Calculated properties

r²SCAN+rVV10 gives double perovskite Ba2InSbO6 a magnetic moment of 0.00 Bohr magnetons per atom.